Crystal  System  Theory  Remark  Average I-Ir ICOHP for added I at an fcc hollow site bonded to 3 Ir [eV]  Average ICOBI(I–Ir) (added I at fcc site, bound to 3 Ir)
initially bare Ir(111), after adsorbing 5.2 I per nm²  0.76 nm² cell  r2SCAN+rVV10  from a provisional projection  -1.65  0.29